DFT results

With r2SCAN meta-GGA, we obtain for a Cl dopant on a Se site (next to 3 Cd and 1 Zn) in Cd2Zn3Se2Te3 (Cm) (25% Cl-doped) a lattice constant a of 14.29 Å, a unit-cell parameter b of 4.358 Å, a unit-cell parameter c of 10.67 Å, a mean distance between the dopant and its 4 nearest neighbours of 2.727 Å and a volume change per atom of 1.669 %.
With PET-OMat-S (machine-learned potential), we obtain for Cs2BaCd2Te4 (C2/m) a heat of formation of -1.0 eV atom⁻¹.